At the r2SCAN level, Mg and Pt on each other's sites in MgPt5P in P4/mmm (charge: 0) shows an E_f (close antisite pair) of 2.33 eV.

At the HSE06 level, a S_Cd center in monoclinic Cd₂HgS₃ in Cc (site 4a at 0.0 0.25 0.5) (remark: further charges may be stable) shows a (+2/+1) charge transition level above the VBM of 0.16 eV, a (+2/+1) charge transition level below the CBM of 1.36 eV, a (+1/0) charge transition level above the VBM of 0.79 eV and a donor ionization energy (+1/0) of 0.74 eV.